Simulation summary

HSE06 predicts that L21 TiRu2Si has a calculated min. direct gap of 1.26 eV.
r2SCAN+rVV10 gives Pd2IBrCl2 (P1) an exfoliation energy normalised by in-plane area of 18.2 meV Å⁻².